| crystal | space group | case | method | result |
|---|---|---|---|---|
| trigonal SnSiP | P-3m1 | - | r2SCAN meta-GGA | current spin polarization (I_maj − I_min)/(I_maj + I_min) 0.0 %; ω_p,min over all directions 1.67 eV; max. eigenvalue of the ω_p tensor 5.25 eV; resistivity–MFP product 28.5 10⁻¹⁶ Ω m²; ρλ figure of merit along the optimum axis 21.2 10⁻¹⁶ Ω m²; resistivity scaling figure of merit ρ_0 × λ (worst axis) 91.1 10⁻¹⁶ Ω m² |
| Na2Ca5I12 | P-1 | temperature: 300 | Boltzmann equation in PET-MAD, on a structure that the potential relaxed and DFT didn't | average phonon thermal conductivity at 300 K from Boltzmann transport with an ML potential 0.43 W/(m·K); lattice thermal conductivity along the most conductive direction at 300 K from the Boltzmann transport equation with a machine-learned potential 0.59 W/(m·K); lowest principal lattice thermal conductivity (LTC) at 300 K from a phonon BTE calculation with a machine learning potential (MLP) 0.21 W/(m·K); highest-to-lowest directional ratio of lattice thermal conductivity κ_l at 300 K obtained by solving the BTE with a machine learning potential (MLP) 2.78; MLIP-BTE average κ_lat at 300 K with no isotope scattering 0.43 W/(m·K); average phonon linewidth as a percentage of frequency at 300 K from a BTE calculation with a machine learning potential (MLP) 5.0 % |
| ZnTe | P-3m1 | - | r²SCAN+rVV10 | net magnetization 0.0 μB/atom |
| tetragonal MgTcP | P4/nmm | - | r2SCAN meta-GGA | ΔH_f -0.5 eV atom⁻¹ |
| GeSi2O6 | P21/c | - | r2SCAN meta-GGA | net magnetization 0.0 μB/atom |
| monoclinic BaIn2Br4 | P2_1/m | - | r²SCAN+rVV10 | ΔH_f -1.5 eV atom⁻¹ |
| orthorhombic CsKCu2O2 | Amm2 | - | r²SCAN+rVV10 | ΔH_f -1.1 eV atom⁻¹ |
| rhombohedral Zr3Nb6Ge2C7 | R-3m | - | r²SCAN, at 300 K with vibrations | r2SCAN volume at 300 K including vibrational effects 13.32 Å^3/atom |
| tetragonal Na2Sr2Hg | P4/mmm | wavelength: 633, thickness: 10 | GGA-PBEsol | ΔR between polarizations at 633 nm 1 points |
| rhombohedral LiMoAsO6 | R3 | - | r²SCAN with independent particles and HSE06's gap | ion-clamped dielectric constant within the independent-particle approximation (IPA) 5.85; Abbe number V_d 11.6; difference in optical absorption threshold between polarizations 0.01 eV; maximum theoretical power conversion efficiency (PCE) of a solar absorber layer 500 nm thick 0.4 %; absorption coefficient at 589 nm 0.00 per μm |
| NiCuZn | Pmm2 | - | GGA-PBEsol | ρ_el-ph (T = 300 K, lowest-resistivity direction) 2.93 μΩ·cm; electrical resistivity anisotropy ratio (max/min) 2.09; Ziman resistivity ρ_e-ph at T = 77 K 0.64 μΩ·cm; phonon-limited temperature coefficient of resistivity α (300 K) 0.365 % per K; Drude transport lifetime τ_tr at T = 300 K 31.0 fs; PBEsol plasma energy 6.06 eV |
| cubic ZrHg3 | Pm-3m | - | r2SCAN meta-GGA | lowest principal plasma energy 4.77 eV; solar absorptivity of a planar surface 42 %; −ε_1/ε_2 at 633 nm 0.00; R at 633 nm 57 % |